Ga<sub>3</sub>NiRu<sub>2</sub>Zr<sub>3</sub> (No. 189); PET-OMat-S (machine-learned potential); volume 16.7 Å3/atom
In<sub>2</sub>TlRbI<sub>4</sub> (No. 10); PET-MAD-S 1.6 (machine-learned potential); volume 44.4 Å3/atom
Mg2CdY3Au2Ag (Amm2); r2SCAN meta-GGA; volume 22.7 Å3/atom
Mo<sub>3</sub>TaTi (No. 42); PET-MAD-S 1.6 (machine-learned potential); volume 16.2 Å3/atom
Ti<sub>4</sub>HfC<sub>5</sub> (No. 139); r2SCAN meta-GGA; volume 10.7 Å3/atom
Nb12Ga6BC5 (P-31m); r2SCAN meta-GGA; volume 14.5 Å3/atom
Sb<sub>3</sub>Te<sub>2</sub> (No. 12); SG4; volume 29.8 Å3/atom
CrLiBr<sub>4</sub> (No. 10); vdW-DF-C09; volume 23.4 Å3/atom
Ir2ZnAl (P4/mmm); r2SCAN+SOC; volume 13.4 Å3/atom
PtK<sub>2</sub>H<sub>4</sub> (No. 136); DFT (PBEsol); volume 17.7 Å3/atom
ZrAg<sub>3</sub>NaSe<sub>2</sub>S<sub>2</sub> (No. 35); DFT (PBEsol); volume 25.4 Å3/atom
Au<sub>2</sub>Ni (No. 12); MACE-MPA-0 (machine-learned potential); volume 15.7 Å3/atom
W<sub>2</sub>InScO<sub>8</sub> (No. 164); DFT (PBEsol); volume 17.8 Å3/atom
GaCuAgTi (No. 216); PET-OMAD-S (machine-learned potential); volume 14.6 Å3/atom
WTa (No. 129); MS0; volume 16.4 Å3/atom
AlGaHgS<sub>3</sub>Se (No. 1); PET-OMat-S (machine-learned potential); volume 24.4 Å3/atom